Formula, Symmetry, System, Theory, Calculated bandgap energy [eV]
lithium hexafluoroplumbate (Li₂PbF₆), R3, -, PBEsol+D3, 2.83
TiRb₂Br₄I₂, C2/m, -, M08-HX, 5.10
CdTiSeO6, P-31c, on the lattice of CdTiTeO6, DD-RSH-CAM, 4.10
Co₅Y₂Sb₂, P4/mmm, -, DFT (PBEsol), 0.00